First-principles data

formula; symmetry; system; theory; remark; isotropic ⁹¹Zr hyperfine coupling a [MHz]
monoclinic ZrO2; P2_1/c; Ta–vacancy defect pair (TaZr–VO), charge 0, spin 1/2, on the O site with 4 Zr at a mean 2.21 Å, about C1 symmetry, nucleus: Zr with 6 O at 2.08 to 2.22 Å, 3.34 Å from the atom with the most spin; r2SCAN on HSE06 geometries; "hardly checked against measurements for such a metal; the isotropic part is numerically unsure by about 3 MHz; the isotropic part lacks core polarization; in a test radical the isotropic part was over 25% off the all-electron value"; 16.3